DFT results

ωB97M-V//ωB97X-D3(BJ) gives the loss of Cl⁻ from SiCl₂(OH)₂ on gas-phase electron attachment to leave neutral SiCl(OH)₂ (remark: not checked against measurements) a thermochemical threshold energy at 0 K of 1.41 eV.
HSE06-D3(BJ)//r2SCAN+rVV10 with a CCSD(T) cluster correction gives the etch step (*Si)SiF3 + HF(g) → *SiH + SiF4(g) (HF breaking the last Si-Si back bond; once the site has reacted with 2 HF) on H-terminated Si(110) (one H per surface Si atom) (1.25 nm² surface cell) (remark: not checked against measurements; may include the relief of strain in an etched pit) a reaction energy (from the separated reactants to the separated products) of -2.65 eV, a reaction energy (from the separated reactants to the adsorbed products, before desorption) of -2.89 eV and a desorption energy of the gaseous product of 0.24 eV.